Simulation summary

When gaseous Cu(OMe)2 (name: dimethoxocopper) is calculated with binary-encounter-Bethe (BEB) theory on G0W0 levels//ωB97X-D3(BJ) (remark: not checked against measurements), the Maxwell-averaged electron ionisation rate coefficient ⟨σv⟩ at Te = 2 eV is 2.8e-16 m³/s, the Maxwell-averaged electron ionisation rate coefficient ⟨σv⟩ at Te = 3 eV is 2.3e-15 m³/s, the Maxwell-averaged electron ionisation rate coefficient ⟨σv⟩ at Te = 5 eV is 1.5e-14 m³/s and the Maxwell-averaged electron ionisation rate coefficient ⟨σv⟩ at Te = 10 eV is 8.1e-14 m³/s. When gaseous BaH2 (name: barium dihydride) is calculated with binary-encounter-Bethe (BEB) theory on G0W0 levels//ωB97X-D3(BJ) (remark: not checked against measurements; too low, as an outer core shell is left out), the Maxwell-averaged electron ionisation rate coefficient ⟨σv⟩ at Te = 2 eV is 2.5e-15 m³/s, the Maxwell-averaged electron ionisation rate coefficient ⟨σv⟩ at Te = 3 eV is 1.1e-14 m³/s, the Maxwell-averaged electron ionisation rate coefficient ⟨σv⟩ at Te = 5 eV is 3.9e-14 m³/s and the Maxwell-averaged electron ionisation rate coefficient ⟨σv⟩ at Te = 10 eV is 1.1e-13 m³/s. When gaseous PHF (name: fluorohydridophosphorus) is calculated with binary-encounter-Bethe (BEB) theory on G0W0 levels//ωB97X-D3(BJ) (remark: not checked against measurements), the Maxwell-averaged electron ionisation rate coefficient ⟨σv⟩ at Te = 2 eV is 1.3e-16 m³/s, the Maxwell-averaged electron ionisation rate coefficient ⟨σv⟩ at Te = 3 eV is 1e-15 m³/s, the Maxwell-averaged electron ionisation rate coefficient ⟨σv⟩ at Te = 5 eV is 6.4e-15 m³/s and the Maxwell-averaged electron ionisation rate coefficient ⟨σv⟩ at Te = 10 eV is 3.3e-14 m³/s. When gaseous SnMe3(CH2Ph) (name: (benzyl)trimethyltin) is calculated with binary-encounter-Bethe (BEB) theory on G0W0 levels//ωB97X-D3(BJ) (remark: not checked against measurements), the Maxwell-averaged electron ionisation rate coefficient ⟨σv⟩ at Te = 2 eV is 1.2e-15 m³/s, the Maxwell-averaged electron ionisation rate coefficient ⟨σv⟩ at Te = 3 eV is 8.1e-15 m³/s, the Maxwell-averaged electron ionisation rate coefficient ⟨σv⟩ at Te = 5 eV is 4.8e-14 m³/s and the Maxwell-averaged electron ionisation rate coefficient ⟨σv⟩ at Te = 10 eV is 2.4e-13 m³/s. When gaseous BH3(OMe2) (name: (dimethyl ether)trihydridoboron) is calculated with binary-encounter-Bethe (BEB) theory on G0W0 levels//ωB97X-D3(BJ) (remark: not checked against measurements), the Maxwell-averaged electron ionisation rate coefficient ⟨σv⟩ at Te = 2 eV is 1.9e-16 m³/s, the Maxwell-averaged electron ionisation rate coefficient ⟨σv⟩ at Te = 3 eV is 1.8e-15 m³/s, the Maxwell-averaged electron ionisation rate coefficient ⟨σv⟩ at Te = 5 eV is 1.3e-14 m³/s and the Maxwell-averaged electron ionisation rate coefficient ⟨σv⟩ at Te = 10 eV is 7.2e-14 m³/s. We ran binary-encounter-Bethe (BEB) theory on G0W0 levels//ωB97X-D3(BJ) on gaseous Ni(N2) (name: (dinitrogen)nickel) (remark: not checked against measurements) and found that its Maxwell-averaged electron ionisation rate coefficient ⟨σv⟩ at Te = 2 eV is 9.5e-16 m³/s, its Maxwell-averaged electron ionisation rate coefficient ⟨σv⟩ at Te = 3 eV is 4.4e-15 m³/s, its Maxwell-averaged electron ionisation rate coefficient ⟨σv⟩ at Te = 5 eV is 1.8e-14 m³/s and its Maxwell-averaged electron ionisation rate coefficient ⟨σv⟩ at Te = 10 eV is 6.8e-14 m³/s. We ran binary-encounter-Bethe (BEB) theory on G0W0 levels//ωB97X-D3(BJ) on gaseous GaCl(NH2) (name: amidochlorogallium) (remark: not checked against measurements) and found that its Maxwell-averaged electron ionisation rate coefficient ⟨σv⟩ at Te = 2 eV is 3.3e-16 m³/s, its Maxwell-averaged electron ionisation rate coefficient ⟨σv⟩ at Te = 3 eV is 2.5e-15 m³/s, its Maxwell-averaged electron ionisation rate coefficient ⟨σv⟩ at Te = 5 eV is 1.5e-14 m³/s and its Maxwell-averaged electron ionisation rate coefficient ⟨σv⟩ at Te = 10 eV is 7.1e-14 m³/s. We ran binary-encounter-Bethe (BEB) theory on Hartree-Fock orbitals with an ωB97M-V threshold on gaseous ZrH(NHMe)3 (name: hydridotris(methylamido)zirconium) (remark: not checked against measurements) and found that its Maxwell-averaged electron ionisation rate coefficient ⟨σv⟩ at Te = 2 eV is 8.2e-16 m³/s and its Maxwell-averaged electron ionisation rate coefficient ⟨σv⟩ at Te = 3 eV is 5.5e-15 m³/s. We ran binary-encounter-Bethe (BEB) theory on G0W0 levels//ωB97X-D3(BJ) on gaseous InCl(PH3) (name: chloro(phosphine)indium) (remark: not checked against measurements) and found that its Maxwell-averaged electron ionisation rate coefficient ⟨σv⟩ at Te = 2 eV is 6.3e-16 m³/s, its Maxwell-averaged electron ionisation rate coefficient ⟨σv⟩ at Te = 3 eV is 4.5e-15 m³/s, its Maxwell-averaged electron ionisation rate coefficient ⟨σv⟩ at Te = 5 eV is 2.5e-14 m³/s and its Maxwell-averaged electron ionisation rate coefficient ⟨σv⟩ at Te = 10 eV is 1.1e-13 m³/s.